Compound, Theory, Length of the new tantalum–oxygen bond in the first reaction product [angstrom], First-product Mayer bond order for the newly created Ta–O bond, Hirshfeld atomic charge of tantalum in product 1 [e], new H–C bond length in the second product [angstrom], Mayer bond order of the new H-C bond in the second product
gas-phase formation of Ta(CH₃)(OH)₂Cl₂ and CH₄ from Ta(CH₃)₂(OH)Cl₂ and H₂O by protonolysis, ωB97X-D3(BJ), 1.89, 1.21, 0.73, 1.10, 1.00